Calculated properties

amorphous In-Ga oxide (In:Ga = 1:2), O atom (bonded to 2 In and 1 Ga; to 2 In and 2 Ga without the defect; 3.83 Å from the defect) at an O vacancy holding one H (charge +1; as H on metal; the missing O was bonded to 2 In and 1 Ga; nearest metals Ga at 1.9 Å, In at 2.2 Å, In at 2.4 Å, Ga at 3.0 Å and Ga at 3.4 Å)
functional: LAK on r2SCAN geometries
remark: such values missed their lab check; a learned potential made the glass
quadrupole coupling C_Q of ¹⁷O: 3.87 MHz

amorphous In-Ga oxide (In:Ga = 1:5), O atom (bonded to 1 In and 2 Ga; 3.41 Å from the defect) at interstitial H (charge -1; as a hydroxyl; nearest metals Ga at 2.6 Å, Ga at 2.6 Å, In at 2.8 Å, Ga at 3.1 Å and Ga at 3.1 Å)
functional: r2SCAN
remark: not checked against measurements; a learned potential made the glass; metals trap two of the electrons, and in HSE06 such forms are almost never as stable as charge +1; without the cell's charged background, about 0.2 eV higher per unit of positive charge; with the core hole its sign may differ
initial-state O 1s binding-energy shift (relative to its element's mean in the defect-free film): -0.52 eV
initial-state O 1s binding-energy shift (relative to the same atom without the defect): -0.41 eV